DFT results

Formula & Space group & Case & Theory & Cleaving energy [J/m2] \\
\hline
MoSSe & P-3m1 & sheet, 4 layers & PBE+D3(BJ) & 0.53 \\
NbS2 & P-3m1 & sheet, 1 layer & PBE+D3(BJ) & 0.61 \\
CdTeMoO6 & P-421m & sheet, 1 layer & PET-OMat-S+D3(BJ) (machine-learned potential) & 0.53 \\
BiTeCl & P6₃mc & two-dimensional (2D) nanosheet, 1-layer slab & PBE+D3(BJ) & 0.30 \\
Sn3S2Se4 & C2/m & sheet, 2 layers & r²SCAN+D3(BJ) & 0.30 \\
BN & P6̄m2 & two-dimensional (2D) nanosheet, 1-layer slab & r²SCAN+rVV10 & 0.35 \\
W₃MoS₆Se₂ & Cm & two-dimensional (2D) nanosheet, 2-layer-thick film & PBE+D3(BJ) & 0.58 \\
WSSe & P3m1 & two-dimensional (2D) nanosheet, 1-layer slab & PET-MAD-S 1.6+D3(BJ) (machine-learned potential) & 0.46 \\
Ta₂PdS₆ & C2/m & two-dimensional (2D) nanosheet, 2-layer-thick film & LDA & 0.32 \\
CuFeCl₄ & C2/m & two-dimensional (2D) nanosheet, 2-layer-thick film & rev-vdW-DF2 & 0.23 \\
BiTeI & P6₃mc & two-dimensional (2D) nanosheet, 4-layer-thick film & r²SCAN+D3(BJ) & 0.28 \\
Sb₂SSeTe & R3m & two-dimensional (2D) nanosheet, 1-layer slab & r²SCAN+D3(BJ) & 0.33 \\
1T-PtSe₂ & - & two-dimensional (2D) nanosheet, 1-layer slab & PBE+D3(BJ) & 0.66 \\
VPt₃Se₈ & P3̄m1 & two-dimensional (2D) nanosheet, 1-layer slab & PBE+D3(BJ) & 0.71 \\
α-PtO₂ & P3̄m1 & two-dimensional (2D) nanosheet, 3-layer-thick film & r²SCAN+D3(BJ) & 0.50 \\
TaSnSe4 & P2/m & sheet, 1 layer & PBE+D3(BJ) & 0.43 \\